Computed values

| Crystal | Space group | Case | Method | Remark | Formation energy E_f [eV] |
|---|---|---|---|---|---|
| FeTa2S6 | C2/m | neutral S vacancy (site 2 of 3), 27-atom cell, from the pure elements | rVV10 | - | 2.03 |
| Ba3TiFe2O9 | P-3m1, no. 164 | neutral vacant Fe site, 30-atom cell, μi = μi(pure element) | DFT (PBEsol) | - | 5.10 |
| AgAl7 | P4/mmm, no. 123 | neutral vacant Al site (site 4 of 4), 32-site supercell, μ_Al at the Al-rich limit | DFT (PBEsol) | doubtful | 0.68 |
| Sr2Ag3GaAl4 | P-4m2, no. 115 | neutral vacant Ag site (4-fold site), 30-atom cell, μi = μi(pure element) | DFT (PBEsol) | - | 1.05 |
| BaCuBi | P63/mmc, no. 194 | neutral vacant Cu site, 24-atom cell, μi = μi(pure element) | hybrid DFT (HSE06) | doubtful: it includes the strain energy of another functional's geometry | 0.43 |
| TaNb2AsP2 | Imm2 | neutral As interstitial, 48-atom cell, from the pure elements | r2SCAN+SOC | doubtful: it includes the strain energy of another functional's geometry | 4.59 |
| Nb2Mo3 | P4/mmm, no. 123 | neutral vacant Mo site (site 4 of 4), 40-site supercell, μ_Mo at the Mo-rich limit | BEEF-vdW | doubtful: it includes the strain energy of another functional's geometry | 3.09 |
| NiAgS4 | P2/c | neutral Ni-on-Ag antisite, 24-atom cell, from the pure elements | vdW-DF-cx | doubtful: it includes the strain energy of another functional's geometry | -0.01 |
| Ga3AlN3P | P3m1, no. 156 | neutral Al on the Ga site (site 2 of 6), 48-atom cell, μi = μi(pure element) | DFT (PBEsol) | - | -0.76 |
| ordered Cd0.5Hg0.5Se | P3m1, no. 156 | neutral Cd on the Hg site (site 2 of 3), 36-atom cell, μi = μi(pure element) | PET-MAD-S 1.6 (machine-learned potential) | - | -1.02 |
| BaCaSbBr | R-3m, no. 166 | neutral vacant Br site, 32-atom cell, μi = μi(pure element) | r2SCAN+D3(BJ)-ATM | doubtful: it includes the strain energy of another functional's geometry | 4.55 |
| La2Rh3Au | R-3m, no. 166 | neutral vacant Rh site, 24-atom cell, μi = μi(pure element) | MACE-MPA-0 (machine-learned potential) | - | 1.74 |
| Ir3InAl2 | P4/mmm, no. 123 | neutral interstitial N atom, 24-atom cell, μi = μi(pure element) | hybrid DFT (HSE06) | doubtful: it includes the strain energy of another functional's geometry | 3.29 |
| Sr8Rh5 | Pm-3m | neutral Rh vacancy (site 3 of 3), 26-atom cell, Sr-rich | mBEEF | doubtful: it includes the strain energy of another functional's geometry | 0.12 |
| Nb2WReSe8 | Pmm2, no. 25 | neutral Re on the Nb site (site 2 of 2), 24-atom cell, μi = μi(pure element) | DFT (r2SCAN) | doubtful: it includes the strain energy of another functional's geometry | 1.07 |
| PdTe4 | P-1, no. 2 | neutral vacant Pd site, 30-site supercell, μ_Pd at the Pd-rich limit | HSE06+D3(BJ) | doubtful: it includes the strain energy of another functional's geometry | 1.76 |
| Ti2W | I4/mmm, no. 139 | neutral interstitial B atom, 27-site supercell, μ_Ti at the Ti-rich limit | PET-MAD-S 1.6 (machine-learned potential) | - | -0.29 |
| MnFe4Co2Ni | I4/mmm, no. 139 | neutral vacant Ni site, 32-atom cell, μi = μi(pure element) | DFT (r2SCAN) | - | 1.76 |
| Al3PO7 | R3m, no. 160 | neutral vacant O site (3-fold site), 33-atom cell, μi = μi(pure element) | SevenNet-l3i5 (machine-learned potential) | - | 7.48 |
| BaYAgS2Se | Cmcm | neutral Ba interstitial, 36-atom cell, from the pure elements | DFT (r2SCAN) | doubtful | 1.86 |
| Ti3CuAl2 | P2/m, no. 10 | neutral Al on the Cu site, 24-atom cell, μi = μi(pure element) | r2SCAN+D3(BJ)-ATM | - | -0.80 |
| Rb2OsF6 | P-3m1, no. 164 | neutral vacant Rb site, 27-atom cell, μi = μi(pure element) | MS-B86bl | doubtful: it includes the strain energy of another functional's geometry | 2.73 |
| TiW3N4 | Imm2, no. 44 | neutral vacant N site (next to 2 Ti and 4 W), 32-atom cell, μi = μi(pure element) | DFT (r2SCAN) | - | 2.21 |
| ordered In0.625Al0.375Sb | Pm, no. 6 | neutral vacant Sb site (site 5 of 8), 32-atom cell, μi = μi(pure element) | DFT (r2SCAN) | - | 2.62 |